hexagonal FeInO$_{3}$ | r2SCAN meta-GGA | energy gain of the lowest magnetic state found (collinear or noncollinear) over the trial's own order 9.8 meV per magnetic atom | noncollinear stabilization energy with the crystal structure held fixed 17.7 meV per magnetic atom | angle between the closest noncollinear magnetic moments 120 degrees | noncollinear (NCL) energy gain ΔE vs. the lowest collinear (CL) state 9.7 meV per magnetic atom | energy gain of noncoplanar order over the lowest coplanar or collinear state 0.0 meV per magnetic atom | energy gain of the most stable spin configuration, collinear or otherwise, over ferromagnetic alignment 282 meV per magnetic atom